Nb on Hf's site near the interface of monoclinic HfO2(001) on amorphous SiO2, 1.0 Å from interface 2 on the m-HfO2 side, 7-fold O-coordinated site; HSE (remark: one site in one model; shallow levels aren't counted); stable charge state with the Fermi level at the VBM of monoclinic HfO2 1 e; most stable charge state with the Fermi level at the conduction-band minimum of monoclinic HfO2 -1 e